Calculated properties

Compound & Case & Method & Remark & Result \\
\hline
CH$_{3}$CH$_{2}$CH$_{2}$CH$_{2}$(ads) → CH$_{3}$CH$_{2}$CHCH$_{2}$(ads) + H(ads) on the Rh(100) surface & - & harmonic transition-state theory on optB88-vdW//rev-vdW-DF2 & the same calculation in rev-vdW-DF2 missed its lab check on barriers & base-10 logarithm of the forward reaction rate constant in s⁻¹ at 200 °C 11.1; base-10 logarithm of the forward reaction rate constant in s⁻¹ at 300 °C 11.4; base-10 logarithm of the forward reaction rate constant in s⁻¹ at 400 °C 11.6; log10 of the reverse rate constant in s⁻¹ at 300 °C, per site at unit coverages 7.0 \\
reaction Ir(MeCp)(chd)* → Ir(chd)* + (MeCp)* on Ir(111) precovered with 5.6 CO per nm² & 1.61 nm² cell, chd: 1,3-cyclohexadiene & harmonic transition-state theory on rev-vdW-DF2 & this method missed its lab check on clean surfaces' barriers; includes a transfer of charge that depends on the cell, and is probably overstated; DFT didn't follow the whole path & base-10 logarithm of the forward reaction rate constant in s⁻¹ at 200 °C 3.9; base-10 logarithm of the forward reaction rate constant in s⁻¹ at 300 °C 5.4; base-10 logarithm of the forward reaction rate constant in s⁻¹ at 400 °C 6.4 \\